- α-cristobalite SiO2(101) with 4.9 single silanols per nm², band of the O-H stretch of weakly hydrogen-bonded OH bonded to Si (2 modes per cell) at the reacting site before the step O-MoCl4* + BEt3 → O-MoEtCl3* + BEt2Cl (earlier: MoCl5 binds at O-H and loses Cl as HCl), 1.6 nm² cell: r2SCAN+rVV10 (remark: such values missed their lab check in r2SCAN+rVV10) harmonic wavenumber of the lowest mode in the band 3677 cm^-1, ω_harm (highest mode of the band) 3696 cm^-1